Calculated properties

r²SCAN+rVV10 predicts that the reaction OctPO3H2 → C8H18O3P* + H* (by O-H scission; OctPO3H2 = octylphosphonic acid) on bare W(110) (1.48 nm² cell) (remark: crowded by its periodic images) has a d_TS(O–H) of the bond cleaved in the reaction of 1.14 Å, a lower bound on ν_imag of the transition state of 665 cm^-1 and a zero-point energy correction to the transition-state energy relative to the separated reactants of -0.18 eV. r²SCAN+rVV10 predicts that the reaction Hthd → thd* + H* (by O-H scission; Hthd = 2,2,6,6-tetramethyl-3,5-heptanedione (enol)) on clean Cu(111) surface (1.48 nm² cell) has a d_TS(O–H) of the bond cleaved in the reaction of 1.37 Å, a lower bound on ν_imag of the transition state of 1246 cm^-1 and a zero-point energy correction to the transition-state energy relative to the separated reactants of -0.27 eV. r²SCAN+rVV10 gives the reaction O-AlMe(OiPr)* → O-AlMe(OH)* + MeCH=CH2 (alkene elimination; following O-H* + AlMe2(OiPr) → O-AlMe(OiPr)* + CH4; the grafted Al is bonded to one O and one OH of the surface) on hydroxylated (0001) surface of α-Al2O3 with a bridging OH density of 15.3 nm⁻² (1.37 nm² cell) a distance between O and H at the transition state, the shorter of two bonds the reaction forms of 0.97 Å, a TS bond distance O-H, longer of the two bonds formed in the reaction of 1.04 Å, a d(O–C) at the TS (bond cleaved) of 1.67 Å, a d(C–H) at the TS (bond cleaved) of 1.78 Å, a d(O–H) at the TS (bond cleaved) of 1.99 Å and a lower bound on the magnitude of the imaginary frequency at the transition state of 232 cm^-1. r²SCAN+rVV10 predicts that the reaction EtOH → OEt* + H* (by O-H scission; EtOH = ethanol) on clean Pt(111) surface (1.07 nm² cell) (remark: its electronic state is in doubt) has a d_TS(O–H) of the bond cleaved in the reaction of 1.62 Å and a lower bound on ν_imag of the transition state of 482 cm^-1. r²SCAN+rVV10 predicts that the etch step *OH + *OH → *O + H2O(g) (H2O forming from OH and a neighbouring OH; once the site has reacted with 2 HF) on bare amorphous HfO2 surface (1.19 nm² cell) (remark: one patch of a glass that a learned potential made) has a r(O-H) at the TS, bond formed of 1.07 Å, a r(O-H) at the TS, bond broken of 1.46 Å, a r‡(O-Hf), shorter of two cleaved bonds of 2.34 Å, an O-Hf interatomic distance at the saddle point, longer of two bonds the reaction breaks of 2.46 Å and a ν_imag of the transition state (lower bound) of 400 cm^-1.